Simulation summary

Pt₂Pd(110) surface (I4/mmm, No. 139), 9.8 Å thick film | PBEsol | surface formation energy 2.15 J/m²
NaScGe₂O₆ pyroxene(001) surface, 8.0 Å thick film | r²SCAN+D3(BJ)-ATM | surface formation energy 1.42 J/m²
Sc3Ni2Ga (P4/mmm), (101) surface, 12.0 Å film | PET-OMat-S (machine-learned potential) | surface formation energy 1.51 J/m²
CrPd₂Au₆(010) surface (C2/m, No. 12), 7.9 Å thick film | PET-OMat-S (machine-learned potential) (remark: not the ground state) | surface formation energy 1.14 J/m²